* NaIn2S3 (Immm): r2SCAN+rVV10 signed spin polarisation of the current (majority +, minority −) 0.00 %, √⟨v_F²⟩ 7.92 10⁵ m/s, smallest unscreened plasma frequency for any polarisation direction 1.52 eV, resistivity scaling figure of merit ρ_0 × λ 28.9 10⁻¹⁶ Ω m², product of bulk resistivity and mean free path along the most favourable axis 18.2 10⁻¹⁶ Ω m², product of bulk resistivity and mean free path along the least favourable axis 155.7 10⁻¹⁶ Ω m²